Simulation summary

Formula & Symmetry & Method & Magnetic moment per atom [μ_B/atom] \\
\hline
In$_{2}$Fe & Fmmm, #69 & GGA-PBE & 0.00 \\